Simulation summary

According to r2SCAN, the (001) surface of Cu2In in Cmcm (10.7 Å film) has an average nearest-neighbour interatomic distance of 2.568 Å, a separation of the film's two opposite outermost atomic planes of 9.248 Å and a separation of the closest pair of atoms of 2.489 Å. According to vdW-DF, RbAgAu2Se2 in #12 (remark: doubtful: it relaxed to a cell whose proportions differ from the given one's by over 8%) has a CBM effective mass of 0.32 m_e. According to SOGGA, Co2Pt5Ni3(100) surface in #12 (16.3 Å slab) has a work function of 4.85 eV. At the PET-OMat-S (machine-learned potential) level, Y4Sb2PBi in #123 shows an atomic volume of 28.7 Å3/atom. At the r2SCAN level, CaCoGa4(001) surface in #51 (20.3 Å slab) shows an E_surf of 1.03 J/m^2. According to r2SCAN, Na4H4Cl5F3 in #8 has an E_form of -1.71 eV atom⁻¹. At the PBEsol level, Ta2SnSe4(100) surface in #44 (8.5 Å slab) shows a mean density of states in a window of roughly ±0.2 eV centred on EF of 0.481 states/eV per atom. At the HSE12s level, Cu8Ge(100) surface in #139 (15.3 Å slab) shows a mean density of states in a window of roughly ±0.2 eV centred on EF of 0.210 states/eV per atom. At the r2SCAN level, I substituting for S in Cu3AsS4 in I-42m (1 in 16) shows a cell parameter a of 5.287 Å, a unit-cell parameter c of 10.73 Å, a doped-site bond distance d_avg, averaged over the 4 nearest neighbours of 2.715 Å and a volume change per atom of 3.427 %. According to PBEsol, GaTaO4(010) surface in #33 (9.3 Å slab) has an IP of 8.04 eV. At the HSE06 level, the (100) surface of Sn3TeSe3 in P21/m (8.8 Å film) shows a work function of 5.04 eV. According to MACE-MPA-0 (machine-learned potential), substitutional Ag on the Mg site (AgMg) in Mg2YPt9 in #123 (1 out of 4) has a ΔE_sub of 2.62 eV.